Calculated properties

## Pt<sub>2</sub>PrCs (R-3m)
r2SCAN results
remark: 4f moments left out
total magnetic moment per atom: 0.00 μB per atom

## Pt<sub>2</sub>YNaAs<sub>2</sub> (P6<sub>3</sub>/mmc), NM calculation
r2SCAN results
ρ: 8.58 g/cm3
E<sub>coh</sub>: 4.66 eV/atom
density of states at the Fermi energy: 0.49 per eV per atom